First-principles data

We ran AM05 on Pb4SSeTe2 in C2/m and found that its calculated smallest direct gap is 0.618 eV.
When K7Au5Sb4O16 in P2 is calculated with DFT-HSE06, the calculated smallest direct gap is 2.424 eV and the hole mass (harmonic mean over directions) is 2.087 m_e.
When Nb2MoO8 in Cmm2 (under 2.5 GPa) is calculated with GW (G0W0 from r2SCAN), the calculated smallest direct gap is 2.905 eV.
When La3NbO7 in Pnma (-1.2% biaxial strain in the (100) plane) is calculated with GW (G0W0 from r2SCAN), the calculated smallest direct gap is 4.706 eV.
When C2N2Te in Cmce is calculated with HSE06+D3, the calculated smallest direct gap is 4.254 eV and the hole mass (harmonic mean over directions) is 1.264 m_e.
When MgZn3STe3 in Amm2 (+2% uniaxial strain along [100], other dimensions held) is calculated with TPSSh, the calculated smallest direct gap is 1.283 eV.
We ran rev-vdW-DF2 on Hf2SnSSe5 in P3m1 and found that its calculated smallest direct gap is 0.918 eV.
When Ga4BPAs4 in Imm2 is calculated with GW (G0W0 from r2SCAN), the calculated smallest direct gap is 0.929 eV.